In1 O9 Sc5 (space group No. 8)
functional: SevenNet-0 (machine-learned potential)
formation energy from the elements: -3.2 eV atom⁻¹

C1 N1 V2(110) slab (space group No. 123), 8.3 Å film
functional: PBEsol
average DOS within approximately ±0.2 eV of the Fermi level: 0.804 states/eV per atom

P7 Pt4 Sb1 (space group No. 146)
functional: PBEsol
calculated largest E<sub>g</sub> near the Fermi energy: 0.681 eV
calculated occupied-unoccupied gap: 0.681 eV

Fe1 Hf2 Ni1 O6 (space group No. 146)
functional: PBE
magnetization M: 0.6 μB/atom

La4ScIn3O12 (space group P-1)
functional: PBE
remark: doubtful: it includes the strain energy of another functional's geometry
formation energy from the elements: -2.7 eV atom⁻¹

O4 Si1 Sn1 (space group No. 20), Bi at the Sn position, 1 in 4
functional: PBEsol+D3(BJ)
net spin magnetization integrated over the cell: 1 Bohr magnetons
largest on-site spin moment: 0.245 Bohr magnetons

wurtzite aluminum nitride(11-20) slab, 9.4 Å film
functional: MACE-MPA-0 (machine-learned potential)
specific surface energy: 2.1 J/m2

Be1 S3 Se1 Zn3(11-20) slab (space group No. 160), 9.4 Å film
functional: PBEsol
E<sub>vac</sub> − E<sub>VBM</sub>: 5.9 eV

BaSi2 (space group Pnma), P substituting for Si (site 3 of 3), 1 in 16
functional: PBEsol
substitution energy E<sub>sub</sub>: -0.3 eV

Cd2 S3 Te2 Zn3 (space group No. 160), neutral Te vacancy (site 2 of 2), 30-atom cell
functional: PBE0@PBE
calculated largest E<sub>g</sub> near the Fermi energy: 2.225 eV
calculated occupied-unoccupied gap: 2.225 eV

Mo1 Nb1 Te8 W2 (space group No. 6)
functional: PBE+D3(BJ)
average DOS within approximately ±0.4 eV of the Fermi level: 0.325 states/eV per atom
NbW<sub>3</sub>Te<sub>8</sub>–NbMo<sub>3</sub>Te<sub>8</sub> mixing energy (Pm endmembers as reference): 0.503 meV per atom

O8 Si2 Sn1 Ti1 (space group No. 156)
functional: PBEsol
remark: doubtful: the cell and its end members may not have kept one structure
TiSi<sub>3</sub>O<sub>8</sub>–TiSn<sub>3</sub>O<sub>8</sub> mixing energy (P3m1 endmembers as reference): 2.976 meV per atom

α-cristobalite-like CO2 (space group P41212)
functional: HSE06@PBE
calculated largest E<sub>g</sub> near the Fermi energy: 9.020 eV
calculated occupied-unoccupied gap: 9.020 eV

Au1 Nb6 Pt1 (space group No. 200)
functional: PBE
formation energy from the elements: -0.3 eV atom⁻¹

Mo1 O4 W1 (space group No. 8), ultrathin sheet, 1 layer
functional: PBEsol+U
E<sub>vac</sub> − E<sub>VBM</sub>: 6.7 eV

As1 In2 P1 (space group No. 6), neutral As on the In site (site 6 of 6), 24-atom cell, from the pure elements
functional: PBE
remark: doubtful: it includes the strain energy of another functional's geometry
energy of formation: 1.6 eV

Al1 As2 Ga3 P2 (space group No. 8)
functional: PBEsol
calculated minimum vertical band gap: 1.054 eV

TlI (space group Cmcm), sheet, 2 layers
functional: rev-vdW-DF2
E<sub>vac</sub> − E<sub>VBM</sub>: 5.3 eV
expt.: TlI (Cmcm): ionisation energy 5.6 eV (photoelectric emission)

Sr3Fe2O5 (space group Immm)
functional: PBEsol
remark: without LO-TO splitting
maximum zone-center phonon frequency (no LO-TO splitting): 582 cm⁻¹

GST (Ge<sub>2</sub>Sb<sub>2</sub>Te<sub>5</sub>) (space group No. 2)
functional: HSE06
calculated band gap: 0.0 eV
expt.: Ge2Sb2Te5 (amorphous): optical gap 0.7 eV (optical absorption)

LiAg2 (space group P-3m1), Ni substituting for Ag, 1 in 18
functional: vdW-DF-cx
remark: doubtful
average DOS within approximately ±0.4 eV of the Fermi level: 0.347 states/eV per atom

C1 Hf1 N3 Zr3 (space group No. 47), W at the Hf position, 1 in 4
functional: PBEsol
average DOS within approximately ±0.4 eV of the Fermi level: 0.282 states/eV per atom

C3 Nb2 Ta2(11-20) slab (space group No. 160), 6.2 Å film
functional: r²SCAN
remark: doubtful: it includes the strain energy of another functional's geometry
specific surface energy: 3.5 J/m2

Al1 As1 In2 Sb2(11-20) slab (space group No. 156), 4.4 Å film
functional: r2SCAN+rVV10
calculated minimum vertical band gap: 1.756 eV

Cr1 P2 V1(010) slab (space group No. 44), 4.7 Å film
functional: LDA
remark: doubtful
calculated band gap: 0.0 eV

Sn7C (space group P-43m)
functional: GFN1-xTB (tight binding)
volume per atom: 28 Å^3/atom

monoclinic GaAlO<sub>3</sub>
functional: PBE
remark: doubtful: it includes the strain energy of another functional's geometry
formation energy from the elements: -2.4 eV atom⁻¹

Cd1 Hg1 Te3 Zn1 (space group No. 1)
functional: PET-MAD-S 1.6 (machine-learned potential)
volume per atom: 33 Å^3/atom

Cl1 F1 Y2(11-20) slab (space group No. 160), 5.5 Å film
functional: LDA
E<sub>vac</sub> − E<sub>VBM</sub>: 2.4 eV

Ge2 Nb1 Si2 Ta1 Ti2 (space group No. 25)
functional: PBE
mean Ta–neighbor distance (12 nearest neighbors): 2.857 Å

Ge1 Pb1(110) slab (space group No. 216), 6.8 Å film
functional: WC
average DOS within approximately ±0.2 eV of the Fermi level: 0.433 states/eV per atom

N2 Ti1 Zr1 (space group No. 123)
functional: LDA
average DOS within approximately ±0.4 eV of the Fermi level: 0.425 states/eV per atom